First-principles data

Crystal & Case & Theory & Remark & Result \\
\hline
clean W(110) surface & C atom (bonded to 2 H, C and Ru, and to W of the surface) of intact adsorbed RuCpEt(CO)2, coverage 0.88 per nm² & RPBE ΔSCF on r2SCAN+rVV10 geometries & not checked against measurements & core-level C 1s binding-energy shift (relative to C bonded to 2 H, C and Ru in gaseous RuCpEt(CO)2, after adding the adsorbate-free surface's work function) -0.64 eV \\
amorphous Al2O3 with 7.2 OH per nm² & C atom (in a molecule with no bond to the surface; bonded to 3 C and Ru; one of 3 alike) of intact adsorbed (2,4-dimethylpentadienyl)(ethylcyclopentadienyl)ruthenium, coverage 0.90 per nm² & HSE06 ΔSCF on r2SCAN+rVV10 geometries & not checked against measurements; one small patch, and a learned potential made the glass; the surface is metastable, as it has a lower form & core-level C 1s binding-energy shift (relative to C bonded to 3 C and Ru in gaseous Ru(EtCp)(dmpd), a mean over 3 such atoms) -0.28 eV \\
SiO$_2$ (nitrided) on SiC (4H polytype, polar planes) & C atom (bonded to 2 H at 1.08 to 1.10 Å and 2 Si at 1.96 to 1.99 Å; bonded to the added H; 0.7 Å into the amorphous SiO2 from the interface at the Si face (0001) of 4H-SiC) at interstitial H (charge +1; 1.1 Å into the amorphous SiO2 from the interface at the Si face (0001) of 4H-SiC) in a stack & PBEsol ΔSCF on HSE06 geometries & atoms' shifts narrowly missed their lab check; one small model of the interface & core-level C 1s binding-energy shift (relative to the same atom without the defect) 0.40 eV; initial-state part of the C 1s shift (relative to the same atom without the defect) -0.07 eV; final-state (screening) part of the C 1s shift (relative to the same atom without the defect) 0.47 eV \\
4H-silicon carbide & Ti substitutional on Si paired with an interstitial O atom, 4H polytype, charge 0, on the C site with 4 Si at 1.88 to 1.90 Å and the Si site with 4 C at 1.88 to 1.89 Å, atom: C with 1 O at 1.41 Å, 2 Si at 1.81 Å and 1 Ti at 2.04 Å, 1.4 Å from the defect & HSE06 ΔSCF on r2SCAN geometries & such values missed their lab check & core-level C 1s binding-energy shift (relative to the same site in the perfect crystal) 0.69 eV; core-level C 1s binding-energy shift (relative to the mean over C's sites in the perfect crystal) 0.67 eV \\
hydroxylated monoclinic ZrO2(-111), with 4.5 bridging OH per nm² & C atom (bonded to H and 2 C; one of 5 alike) of intact adsorbed benzaldehyde, coverage 0.75 per nm² & HSE06 ΔSCF on r2SCAN+rVV10 geometries & not checked against measurements; a bond of the surface opens & core-level C 1s binding-energy shift (relative to C bonded to H and 2 C in gaseous benzaldehyde, a mean over 5 such atoms) -1.19 eV \\
adsorbate-free β-Si$_3$N$_4$(10$\bar{1}$0) & C atom (bonded to 2 H, C and Zn; C-C 1.52 Å, C-Zn 2.07 Å) of intact adsorbed ZnEt2, coverage 0.76 per nm² & PBEsol ΔSCF on r2SCAN+rVV10 geometries & not checked against measurements; at best metastable, as a reacted form is lower & core-level C 1s binding-energy shift (relative to C bonded to 2 H, C and Zn in gaseous ZnEt2) -0.13 eV \\
hydroxylated α-cristobalite SiO$_2$(101) (single silanols, 4.9 OH/nm²) & C atom (in C10H24N3O3W; bonded to 3 H and N) of the adsorbed product of the step O-W(NtBu)2(NMe2)* + O3 → O-W(NtBu)2(NMeCH2-OOOH)* (earlier: W(NtBu)2(NMe2)2 binds at O-H and loses NMe2 as HNMe2), coverage 0.61 per nm² & r2SCAN ΔSCF on r2SCAN+rVV10 geometries & not checked against measurements; the product may have lower forms & core-level C 1s binding-energy shift (relative to C bonded to 3 H and N in gaseous W(NtBu)2(NMe2)2) 0.38 eV; initial-state part of the C 1s shift (relative to C bonded to 3 H and N in gaseous W(NtBu)2(NMe2)2) 1.01 eV; final-state (screening) part of the C 1s shift (relative to C bonded to 3 H and N in gaseous W(NtBu)2(NMe2)2) -0.63 eV \\
aminated monoclinic HfO2(001), with 3.8 bridging NH2 and 3.8 bridging OH per nm² & C atom (bonded to 3 H and O) of intact adsorbed MeOH, coverage 0.95 per nm² & HSE06 ΔSCF on r2SCAN+rVV10 geometries & not checked against measurements; the surface is metastable, as it has a lower form & core-level C 1s binding-energy shift (relative to C bonded to 3 H and O in gaseous MeOH) -0.65 eV \\
bare Ru(0001) & C atom (bonded to 3 H and N; one of 6 alike) of intact adsorbed ZrCp(NMe2)3, coverage 0.99 per nm² & r2SCAN ΔSCF on r2SCAN+rVV10 geometries & not checked against measurements; partly dissociated, with a bond stretched by over 18% & core-level C 1s binding-energy shift (relative to C bonded to 3 H and N in gaseous ZrCp(NMe2)3, after adding the adsorbate-free surface's work function) -0.05 eV; initial-state part of the C 1s shift (relative to C bonded to 3 H and N in gaseous ZrCp(NMe2)3, after adding the adsorbate-free surface's work function) 2.10 eV; final-state (screening) part of the C 1s shift (relative to C bonded to 3 H and N in gaseous ZrCp(NMe2)3, after adding the adsorbate-free surface's work function) -2.15 eV \\
clean Mo(110) surface & C atom (in CH3O; bonded to 3 H and O) of reacted Si(nPr)(OMe)3 (split into C5H13O2Si (on Mo) and CH3O (on Mo)), coverage 0.65 per nm² & RPBE ΔSCF on r2SCAN+rVV10 geometries & not checked against measurements; other products may be lower & core-level C 1s binding-energy shift (relative to C bonded to 3 H and O in gaseous Si(nPr)(OMe)3, a mean over 3 such atoms, after adding the adsorbate-free surface's work function) -1.50 eV \\
clean Al(111) surface & C atom (bonded to H and 2 C; one of 3 alike) of intact adsorbed pyridine, coverage 0.91 per nm² & RPBE ΔSCF on r2SCAN+rVV10 geometries & not checked against measurements; a charge-transfer final state, so the main line may lie higher & core-level C 1s binding-energy shift (relative to C bonded to H and 2 C in gaseous pyridine, a mean over 3 such atoms, after adding the adsorbate-free surface's work function) -1.76 eV \\
bare Ta(110) & C atom (bonded to 3 H and Si, and to Ta of the surface) of intact adsorbed SiMe3(NHSiMe3), coverage 0.81 per nm² & r2SCAN ΔSCF on r2SCAN+rVV10 geometries & not checked against measurements & core-level C 1s binding-energy shift (relative to C bonded to 3 H and Si in gaseous SiMe3(NHSiMe3), after adding the adsorbate-free surface's work function) -0.66 eV; initial-state part of the C 1s shift (relative to C bonded to 3 H and Si in gaseous SiMe3(NHSiMe3), after adding the adsorbate-free surface's work function) 2.18 eV; final-state (screening) part of the C 1s shift (relative to C bonded to 3 H and Si in gaseous SiMe3(NHSiMe3), after adding the adsorbate-free surface's work function) -2.84 eV \\
clean Ir(111) surface & C atom (bonded to 3 H and N) of intact adsorbed MeNH2, coverage 0.98 per nm² & PBEsol ΔSCF on r2SCAN+rVV10 geometries & not checked against measurements & core-level C 1s binding-energy shift (relative to C bonded to 3 H and N in gaseous MeNH2, after adding the adsorbate-free surface's work function) -0.49 eV \\
bare anatase-phase TiO$_2$ (101) substrate & C atom (bonded to O, and to Ti of the surface) of intact adsorbed CO, coverage 0.86 per nm² & HSE06 ΔSCF on r2SCAN+rVV10 geometries & not checked against measurements; less sure, as electrons probably drifted into a level that the hole pulls down & core-level C 1s binding-energy shift (relative to C bonded to O in gaseous CO) -1.51 eV \\
Si(100)-(2×1), with one OH and one H on each dimer, and every OH on the same side of the row & C atom (in C10H10Ni; bonded to H, 2 C and Ni; one of 8 alike) of reacted NiCp2 (inserted into a surface Si-Si bond), coverage 0.85 per nm² & PBEsol ΔSCF on r2SCAN+rVV10 geometries & not checked against measurements; the surface is metastable, as it has a lower form; other products may be lower & core-level C 1s binding-energy shift (relative to C bonded to 4 H in gaseous CH4) -1.66 eV \\
Si$_{0.5}$Ge$_{0.5}$(100)-p(2×2) (clean, asymmetric-dimer model) & C atom (in CO; bonded to O, and to Si of the surface) of reacted Mo(CO)6 (split into C5MoO5 (on Ge and Si) and CO (on Si)), coverage 0.82 per nm² & r2SCAN ΔSCF on r2SCAN+rVV10 geometries & not checked against measurements; one random arrangement of the alloy; other products may be lower; less sure, as electrons probably drifted into a level that the hole pulls down & core-level C 1s binding-energy shift (relative to C bonded to O and Mo in gaseous hexacarbonylmolybdenum) -1.81 eV; final-state (screening) part of the C 1s shift (relative to C bonded to O and Mo in gaseous hexacarbonylmolybdenum) -2.88 eV \\